We ran HSE06 on Mg$_5$CdHfO$_8$ (Immm, no. 71) (remark: doubtful: it includes the strain energy of another functional's geometry) and found that its ΔH$_{mix}$ relative to Mg$_6$HfO$_8$ (Fm$\bar{3}$m) and Cd$_6$HfO$_8$ (Fm$\bar{3}$m) is 32.31 meV atom⁻¹.